Ga4NPAs2 (P-4m2) | PET-MAD-S 1.6 (machine-learned potential) | bulk modulus B: 87 GPa
Cr4Al (I4/m) | DFT-PBEsol | bulk modulus B: 236 GPa
Ba2Ag4InGe3 (P-4m2), on the lattice of Ba2Ag4InSn3 | DFT-PBEsol | bulk modulus B: 34 GPa
Ru3Pt2Ni (C2/m, monoclinic) | DFT-r2SCAN | bulk modulus B: 292 GPa
Y2Si2O7 (Fd-3m, cubic) | DFT-PBEsol | bulk modulus B: 235 GPa [experiment: Y2Si2O7 (γ, P21/c): bulk modulus = 112 GPa (ceramic)]
NiAgPt5 (R3m, rhombohedral) | EAM (force field) | bulk modulus B: 216 GPa
AlSCl (R3m, rhombohedral) | PET-MAD-S 1.6+D3(BJ) (machine-learned potential) | bulk modulus B: 29 GPa
SiSe2 (P-3m1) | PET-MAD-S 1.6+D3(BJ) (machine-learned potential) | bulk modulus B: 40 GPa
SiPdGe (Pnma, orthorhombic) | PET-OMat-S (machine-learned potential) | bulk modulus B: 93 GPa
Rb5AgAs2 (R-3m, rhombohedral) | DFT-r2SCAN | bulk modulus B: 18 GPa
SrPtP6 (C2/m, monoclinic) | DFT-PBEsol | bulk modulus B: 50 GPa
PbMoF6 (R-3) | CHGNet 0.3.0 (machine-learned potential) | bulk modulus B: 12 GPa
PtTiGeSi (P4mm) | MACE-MPA-0 (machine-learned potential) | bulk modulus B: 131 GPa
CsCl-type PdAl | DFT (LDA) | bulk modulus B: 182 GPa
Ti4CrNi3 (P4/mmm, tetragonal) | PET-OMat-S (machine-learned potential) | bulk modulus B: 149 GPa
Y4Ni4Ga (C2/m, monoclinic) | DFT-r2SCAN | bulk modulus B: 90 GPa
Ca2CrO3Cl (P4/nmm, tetragonal) | DFT (LDA) | bulk modulus B: 94 GPa
C2H8Cl2N4Te2Zn (P-1, triclinic) | MACE-MPA-0+D3(BJ) (machine-learned potential) | bulk modulus B: 13 GPa
MgAl2GeN4 (I-42m, tetragonal) | SG4 | bulk modulus B: 183 GPa
CrAs2 (P-6m2) | DFT-PBEsol | bulk modulus B: 111 GPa
Zr2CoAs2 (P6_3/mmc, hexagonal) | DFT-HSE06 | bulk modulus B: 147 GPa
AgAuCu3In (P3m1, trigonal) | PET-OMat-S (machine-learned potential) | bulk modulus B: 112 GPa
Ti6PdSn (P-3, trigonal) | PET-OMat-S (machine-learned potential) | bulk modulus B: 121 GPa
Mg2Hg2STe3 (P3m1, trigonal) | DFT-r2SCAN | bulk modulus B: 41 GPa